DFT results

Crystal & Space group & Method & Result \\
\hline
W3Mo3B2P2 & Amm2 & SCAN & density of states within about 0.2 eV of the Fermi level 0.504 states/eV per atom \\
Mo1 N2 Ti1 & No. 123 & PBE & density of states within about 0.2 eV of the Fermi level 0.571 states/eV per atom; mean Fermi velocity 5.451 10⁵ m/s \\